{"formula": "Sc4YAlN6", "sg": "C2/m", "xc": "DFT (PBE)", "bulk modulus B_0 [GPa]": 189}
{"formula": "ZrOSe", "sg": "P4/nmm", "xc": "DFT (PBE)", "bulk modulus B_0 [GPa]": 143}